{"formula": "Nb3CrCN2", "sg": "I4mm", "case": "at 6 GPa", "xc": "AM05", "density of states N(E) averaged over approximately EF ± 0.2 eV [states/eV per atom]": 0.586, "spin polarization P close to the Fermi level [%]": 20.57, "max. atomic spin moment ms [μB]": 1.851}